Calculated properties

[PBEsol] RbAuIBr2 (P-1): calculated energy band gap = 0.2 eV
[HSE06] 4H-germanium (10-10) surface, H-terminated 10.4 Å slab: valence band maximum below the vacuum level = 4.7 eV
[LDA] TiSi2O6 (C2): cell volume per atom = 13 Å^3/atom
[PET-OMAD-S (machine-learned potential)] beta-tin silicon (001) surface, 9.8 Å thick: surface energy per unit area = 1.1 J m-2 [measured: Si (Fd-3m): surface energy = 1.23 J/m² ({111} implied)]
[PBE] NbMoS4, arsenic dopant on a sulfur site (next to 2 Mo and 1 Nb) in a sheet, 12.5% As-doped (remark: doubtful: the average over energy may be far from the value at the Fermi level itself, and can even change the other way): density of states within about 0.4 eV of the Fermi energy = 0.562 states/eV per atom
[PBEsol] chalcopyrite magnesium silicon arsenide, germanium dopant on an arsenic site, on 1 of 16 sublattice sites: substitution energy E_sub = 1.5 eV
[r²SCAN] NbTa2VSe8 (P-1) (remark: not the ground state): net magnetic moment μ = 0.3 μB per atom
[PET-MAD-S 1.6 (machine-learned potential)] Al4N3F3 (100) surface (C2), 8.2 Å thick: surface energy per unit area = 1.0 J m-2
[MACE-MPA-0 (machine-learned potential)] AgFeAs (P4/nmm) (remark: without LO-TO splitting): top zone-centre optical mode = 224 cm⁻¹
[PBE+D3(BJ)] Hf4ZrTi3S16 (P-3m1), neutral hafnium vacancy (site 2 of 2), supercell of 24 atoms: avg. 1NN radial relaxation around the defect (+ outward, − inward) = -0.015 Å, largest atomic shift in the host crystal = 0.035 Å
[r²SCAN+D3(BJ)] CdSnS2 (R3m), 2D slab, layer number N = 1 (remark: doubtful): CBM depth below vacuum = 4.5 eV
[PBE] D0a MoNi3 (100) surface, 6.4 Å thick: average nearest-neighbour interatomic distance = 2.489 Å, vertical distance between the film's topmost and bottommost nuclei = 4.183 Å, minimum nearest-neighbour distance = 2.474 Å
[PBEsol] Co2ZrSi2 (Fmmm): density = 6.702 g/cm³, average nearest-neighbour interatomic distance = 2.350 Å, mean Zr–neighbor distance (16 nearest neighbors) = 2.949 Å
[r²SCAN] TiRuIr2O8 (Pmmm): density of states within about 0.4 eV of the Fermi energy = 0.475 states/eV per atom
[WC] 1T-tantalum(IV) sulfide (P-3m1): density of states within about 0.2 eV of the Fermi energy = 0.468 states/eV per atom, average electron speed at the Fermi level = 5.586 10⁵ m/s
[PBEsol] tantalum mononitride (TaN) (P-6m2), hafnium dopant on a tantalum site, 5.56% Hf-doped, under -2.4% (0001) epitaxial strain: lattice parameter a = 2.854 Å, unit cell dimension c = 2.903 Å, average distance from the dopant site to its 6 nearest neighbors = 2.225 Å, relative variation of the volume per atom = 0.146 %